First-principles data

| crystal | space group | system | functional | remark | formation energy E_f [eV] |
|---|---|---|---|---|---|
| tetragonal NaTaN2 | I-42d, No. 122 | neutral Ta interstitial, 32-atom supercell, elemental reference states | DFT (PBEsol) | - | 3.5 |
| tetragonal YGa5Al | P4/mmm, No. 123 | neutral Ga interstitial, 28-atom supercell, elemental reference states | r2SCAN meta-GGA | - | 0.1 |
| monoclinic SbTe5 | P2/m, No. 10 | neutral Te vacancy (next to 6 Te), 48-atom supercell, Sb-rich conditions | r2SCAN meta-GGA | - | 0.7 |
| tetragonal Sr2Rh4InAs3 | P-4m2, No. 115 | neutral Rh vacancy (site 2 of 3), 30-atom supercell, elemental reference states | r²SCAN+D3(BJ) | - | 1.4 |
| tetragonal ScAgSe2 | P-421m, No. 113 | neutral Sc vacancy, 32-atom supercell, elemental reference states | AM05 | doubtful: it includes the strain energy of another functional's geometry | 5.5 |
| trigonal LiSr3Ru2O9 | P-3, No. 147 | neutral Ru vacancy, 45-atom supercell, elemental reference states | DFT (PBEsol) | - | 7.6 |
| LaSc2Ga2 | I4/mmm | neutral Sc vacancy, 25-atom cell, from the pure elements | r2SCAN meta-GGA | - | 1.9 |
| rhombohedral PtPd3Ga4 | R3, No. 146 | neutral Pd vacancy, 32-atom supercell, elemental reference states | PET-OMat-S (machine-learned potential) | - | 1.6 |